With r2SCAN meta-GGA, we obtain for CsK3Cl8F4 (I4/mmm) a volume of 25.9 Å³ per atom.
Calculations on SrAu2GeS4 (I222) with GGA-PBEsol yield a volume of 23.2 Å³ per atom.
With PET-OMat-S (machine-learned potential), we obtain for BeSiAs2 (Amm2) a volume of 19.4 Å³ per atom.
With HSE06 hybrid DFT, we obtain for Ni2Cu2Al3 (I4mm) (biaxial ε∥ = +1.2%, (001) plane) a volume of 12.3 Å³ per atom.